Simulation summary

tetragonal Ti8TaWCo6 [I4/mmm, No. 139]; GGA-PBEsol; K0 190 GPa
tetragonal Ta2Rh2In [I4/mmm, No. 139]; GGA-PBEsol; K0 185 GPa
Nb3Si2 [P4/mbm]; r2SCAN meta-GGA; K0 203 GPa
hexagonal Cu2Si [P-62m, No. 189]; GGA-PBEsol; K0 157 GPa